DFT results

According to r2SCAN, near-interfacial V_O in an amorphous HfO2/InGa3Zn2O8 bilayer, both layers amorphous (d = 0.7 Å from interface 1 into a-InGa3Zn2O8, first shell 1 Ga / 1 Hf / 1 Zn) (remark: one site in one model; shallow levels aren't counted; a nearby site is lower; a lower state of another sort isn't counted; a lower structure may be missing) has a thermodynamically stable charge state for all Fermi levels in the gap of amorphous InGa3Zn2O8 of 2 e.

According to HISS, aluminum substituting for gallium together with added hydrogen near the amorphous Al2O3/amorphous InGa3Zn2O8 interface (depth in a-InGa3Zn2O8 = 0.3 Å, relative to interface 1) (remark: one site in one model; shallow levels aren't counted) has a thermodynamically stable charge state for all Fermi levels in the gap of amorphous InGa3Zn2O8 of 1 e.